Calculated properties

crystal, space group, system, method, cell volume per atom [Å^3/atom]
In5CuZr, No. 123, -, r2SCAN, 21.8
ordered Ta2Mo0.5W2.5, No. 123, -, HISS+SOC, 16.5
Ag2RbH2F, No. 139, -, optB88-vdW, 16.9
TaNi5, Cmmm, -2.25% biaxial strain in the (001) plane, r2SCAN, 11.3